Calculations on AgTeSe2 in I4/mmm, #139 with r2SCAN yield a nearest neighbours (Ag–Te) of 2.82 Å and a nearest neighbours (Se–Se) of 2.82 Å.
Calculations on NaAg5Cl8 in I-4 with r²SCAN+rVV10 yield a nearest neighbours (Ag–Cl) of 2.53 Å and a nearest neighbours (Na–Cl) of 2.66 Å.
Calculations on La2Cu3In in Fmmm, #69 with r2SCAN yield a nearest neighbours (Cu–Cu) of 2.48 Å, a nearest neighbours (Cu–In) of 2.63 Å, a nearest neighbours (La–Cu) of 3.12 Å and a nearest neighbours (La–In) of 3.30 Å.
With r²SCAN+rVV10, we obtain for CsNdS2 in P63/mmc, #194 a nearest neighbours (Nd–S) of 2.86 Å and a nearest neighbours (Cs–S) of 3.48 Å.
Calculations on Zr2Ta3Fe in R-3m with r2SCAN yield a nearest neighbours (Ta–Fe) of 2.63 Å and a nearest neighbours (Zr–Ta) of 3.06 Å.
With r²SCAN+U, we obtain for CrO(SO4) in Pnma a nearest neighbours (S–O) of 1.47 Å and a nearest neighbours (Cr–O) of 1.78 Å.
With r2SCAN, we obtain for ScZrFe2Ge2C in Cm, #8 a nearest neighbours (Fe–C) of 1.85 Å, a nearest neighbours (Fe–Ge) of 2.39 Å, a nearest neighbours (Zr–C) of 2.39 Å and a nearest neighbours (Sc–C) of 2.43 Å.
With r²SCAN+rVV10, we obtain for C15H20Cl2N2Ru in P-1 a nearest neighbours (H–C) of 1.08 Å, a nearest neighbours (C–C) of 1.35 Å, a nearest neighbours (N–C) of 1.36 Å, a nearest neighbours (Ru–C) of 2.06 Å, a nearest neighbours (H–Cl) of 2.34 Å and a nearest neighbours (Ru–Cl) of 2.43 Å.
Calculations on C32H30CoN2O10 in P-1, #2 with r²SCAN+rVV10 yield a nearest neighbours (H–O) of 0.99 Å, a nearest neighbours (H–C) of 1.08 Å, a nearest neighbours (C–O) of 1.21 Å, a nearest neighbours (N–C) of 1.34 Å, a nearest neighbours (C–C) of 1.38 Å and a nearest neighbours (Co–O) of 2.07 Å.
Calculations on Ba3Pd4Ge4 in Immm, #71 with r2SCAN yield a nearest neighbours (Ge–Ge) of 2.46 Å, a nearest neighbours (Pd–Ge) of 2.54 Å, a nearest neighbours (Ba–Ge) of 3.39 Å and a nearest neighbours (Ba–Pd) of 3.39 Å.
Calculations on Hg4SiSe6 in Cc, #9 with r²SCAN+rVV10 yield a nearest neighbours (Si–Se) of 2.25 Å and a nearest neighbours (Hg–Se) of 2.60 Å.
Calculations on C11H9Cl2N3O4 in P-1 with r²SCAN+rVV10 yield a nearest neighbours (C–Cl) of 1.72 Å.